{"compound": "monoclinic PbCd2Se3(010) surface", "space_group": "C2/c, #15", "system": "film thickness 12.3 Å", "method": "HSE12", "IP [eV]": 5.26}
{"compound": "rock-salt KBr(001) surface", "space_group": "Fm-3m, #225", "system": "film thickness 9.8 Å", "method": "mTASK", "IP [eV]": 6.31, "observed": "KBr (Fm-3m): ionisation energy = 8.37 eV (photoelectric threshold)"}
{"compound": "monoclinic Cd3SSe2(010) surface", "space_group": "Cc, #9", "system": "film thickness 12.7 Å", "method": "PBEsol", "IP [eV]": 5.75}
{"compound": "rhombohedral VO(11-20) surface", "space_group": "R-3m, #166", "system": "film thickness 5.3 Å", "method": "r2SCAN", "remark": "doubtful", "IP [eV]": 2.91}
{"compound": "HfO2", "space_group": "P42/nmc", "system": "(100) surface, 8.9 Å film", "method": "WC", "remark": "doubtful: the cell's symmetry or starting geometry may have kept it from a lower structure", "IP [eV]": 5.09}
{"compound": "rhombohedral La2NiZnO6(11-20) surface", "space_group": "R-3, #148", "system": "film thickness 5.5 Å", "method": "LDA", "IP [eV]": 6.27}
{"compound": "monoclinic GaTaO4(100) surface", "space_group": "C2/m, #12", "system": "film thickness 12.0 Å", "method": "mTASK", "IP [eV]": 4.35}
{"compound": "orthorhombic W2SeTe3", "space_group": "Pmc2_1, #26", "system": "nanosheet, 1-layer", "method": "rVV10", "remark": "doubtful", "IP [eV]": 4.75}